Simulation summary

Mn$_{2}$AlB$_{2}$ MAB phase (Cmmm), +3% equibiaxial strain in (001), other strain components zero by GGA-PBEsol (remark: without LO-TO splitting) => maximum zone-center phonon frequency (no LO-TO splitting) 843 cm^-1
ordered Zn$_{0.5}$Cd$_{0.5}$S$_{0.25}$Te$_{0.75}$ (C2) by r²SCAN (remark: without LO-TO splitting) => maximum zone-center phonon frequency (no LO-TO splitting) 281 cm^-1
AgBiW$_{2}$O$_{8}$ (P$\bar{1}$) by HSE06 (remark: without LO-TO splitting) => maximum zone-center phonon frequency (no LO-TO splitting) 915 cm^-1
TeOBr$_{2}$I$_{2}$ (C2/m) by rVV10 (remark: without LO-TO splitting) => maximum zone-center phonon frequency (no LO-TO splitting) 188 cm^-1
L12 TiAl$_{3}$ (Pm$\bar{3}$m), +0.5% (001) biaxial strain by EAM (force field) (remark: without LO-TO splitting) => maximum zone-center phonon frequency (no LO-TO splitting) 389 cm^-1
Ag2ZnGeTe4 (I-4) by vdW-DF-cx (remark: without LO-TO splitting) => maximum zone-center phonon frequency (no LO-TO splitting) 216 cm^-1
Re$_{2}$CoSn$_{3}$ (Cmmm) by r²SCAN (remark: doubtful: the cells may be in different spin or electronic states, so their differences needn't come from the stated change; without LO-TO splitting) => maximum zone-center phonon frequency (no LO-TO splitting) 223 cm^-1
Rb$_{2}$AuCl (P4/mmm) by BEEF-vdW (remark: without LO-TO splitting) => maximum zone-center phonon frequency (no LO-TO splitting) 105 cm^-1
Rb$_{4}$HCl$_{2}$Br (P2/m) by PET-OMAD-S (machine-learned potential) (remark: without LO-TO splitting) => maximum zone-center phonon frequency (no LO-TO splitting) 454 cm^-1
Sr2NiO2F2 (I4/mmm) by GGA-PBEsol (remark: without LO-TO splitting) => maximum zone-center phonon frequency (no LO-TO splitting) 479 cm^-1
Sc$_{3}$InO (Pm$\bar{3}$m) by r²SCAN (remark: without LO-TO splitting) => maximum zone-center phonon frequency (no LO-TO splitting) 455 cm^-1
Li$_{5}$PS (P4/mmm), ε = +1.6% along [001], all other strain components zero by r²SCAN (remark: without LO-TO splitting) => maximum zone-center phonon frequency (no LO-TO splitting) 479 cm^-1